First-principles data

gaseous MoCpMe(CO)3 (name: tricarbonyl(cyclopentadienyl)(methyl)molybdenum) was studied in ωB97M-V//ωB97X-D3(BJ), where its Mo 4d component of the MO emptied upon vertical ionization equals 62 %, its O 2p component of the MO emptied upon vertical ionization equals 17 %, its C 2p component of the MO emptied upon vertical ionization equals 16 % and its rms radius of the hole orbital for vertical ionization equals 1.8 Å.

Within ωB97M-V//ωB97X-D3(BJ), gaseous Mo(EtCp) (name: (ethylcyclopentadienyl)molybdenum) is found to have a Mo 4d component of the MO emptied upon vertical ionization of 39 %, a C 2p component of the MO emptied upon vertical ionization of 29 %, a Mo 5s component of the MO emptied upon vertical ionization of 25 %, a fraction of the orbital vacated by vertical ionization not spanned by the occupied free-atom shells of 5 % and an rms radius of the hole orbital for vertical ionization of 2.0 Å.

gaseous Mo(CO)5(OH2) (name: aquapentacarbonylmolybdenum) was studied in ωB97M-V//ωB97X-D3(BJ), where its Mo 4d component of the MO emptied upon vertical ionization equals 66 %, its O 2p component of the MO emptied upon vertical ionization equals 20 %, its C 2p component of the MO emptied upon vertical ionization equals 12 % and its rms radius of the hole orbital for vertical ionization equals 1.8 Å.

Within ωB97M-V//ωB97X-D3(BJ), gaseous MoH2Cl (name: chlorodihydridomolybdenum) is found to have a Mo 4d component of the MO emptied upon vertical ionization of 73 %, a Cl 3p component of the MO emptied upon vertical ionization of 16 %, a Mo 5s component of the MO emptied upon vertical ionization of 8 % and an rms radius of the hole orbital for vertical ionization of 1.4 Å.

gaseous MoCp2(OMe)2 (name: bis(cyclopentadienyl)dimethoxomolybdenum) was studied in ωB97M-V//ωB97X-D3(BJ), where its Mo 4d component of the MO emptied upon vertical ionization equals 71 %, its C 2p component of the MO emptied upon vertical ionization equals 16 %, its O 2p component of the MO emptied upon vertical ionization equals 8 % and its rms radius of the hole orbital for vertical ionization equals 1.6 Å.

gaseous Mo(CO)4(PMe3) (name: tetracarbonyl(trimethylphosphine)molybdenum) was studied in ωB97M-V//ωB97X-D3(BJ), where its Mo 4d component of the MO emptied upon vertical ionization equals 70 %, its O 2p component of the MO emptied upon vertical ionization equals 16 %, its C 2p component of the MO emptied upon vertical ionization equals 11 % and its rms radius of the hole orbital for vertical ionization equals 1.8 Å.

Within ωB97M-V//ωB97X-D3(BJ), gaseous Mo(CO) (name: carbonylmolybdenum) is found to have a Mo 4d component of the MO emptied upon vertical ionization of 63 %, a C 2p component of the MO emptied upon vertical ionization of 19 %, an O 2p component of the MO emptied upon vertical ionization of 17 % and an rms radius of the hole orbital for vertical ionization of 1.6 Å.

gaseous MoCp(NO) (name: (cyclopentadienyl)(nitrosyl)molybdenum) was studied in ωB97M-V//ωB97X-D3(BJ) (remark: a ground state's spin is unsure; spin-contaminated), where its Mo 4d component of the MO emptied upon vertical ionization equals 41 %, its C 2p component of the MO emptied upon vertical ionization equals 24 %, its O 2p component of the MO emptied upon vertical ionization equals 18 %, its N 2p component of the MO emptied upon vertical ionization equals 12 %, its fraction of the orbital vacated by vertical ionization not spanned by the occupied free-atom shells equals 4 % and its rms radius of the hole orbital for vertical ionization equals 2.0 Å.

gaseous MoCpCl(CO) (name: carbonylchloro(cyclopentadienyl)molybdenum) was studied in ωB97M-V//ωB97X-D3(BJ), where its Mo 4d component of the MO emptied upon vertical ionization equals 58 %, its C 2p component of the MO emptied upon vertical ionization equals 16 %, its Cl 3p component of the MO emptied upon vertical ionization equals 12 %, its O 2p component of the MO emptied upon vertical ionization equals 6 % and its rms radius of the hole orbital for vertical ionization equals 1.8 Å.

Within ωB97M-V//ωB97X-D3(BJ), gaseous Mo(C2H4) (name: (ethylene)molybdenum) is found to have a Mo 4d component of the MO emptied upon vertical ionization of 61 %, a Mo 5s component of the MO emptied upon vertical ionization of 31 %, a C 2p component of the MO emptied upon vertical ionization of 6 % and an rms radius of the hole orbital for vertical ionization of 1.6 Å.

gaseous MoF4(OH) (name: tetrafluoro(hydroxo)molybdenum) was studied in ωB97M-V//ωB97X-D3(BJ), where its Mo 4d component of the MO emptied upon vertical ionization equals 64 %, its F 2p component of the MO emptied upon vertical ionization equals 23 %, its O 2p component of the MO emptied upon vertical ionization equals 4 %, its fraction of the orbital vacated by vertical ionization not spanned by the occupied free-atom shells equals 6 % and its rms radius of the hole orbital for vertical ionization equals 1.3 Å.

gaseous Mo(CO)2(CNMe) (name: dicarbonyl(methyl isocyanide)molybdenum) was studied in ωB97M-V//ωB97X-D3(BJ), where its Mo 4d component of the MO emptied upon vertical ionization equals 71 %, its N 2p component of the MO emptied upon vertical ionization equals 10 %, its O 2p component of the MO emptied upon vertical ionization equals 9 %, its C 2p component of the MO emptied upon vertical ionization equals 8 % and its rms radius of the hole orbital for vertical ionization equals 1.8 Å.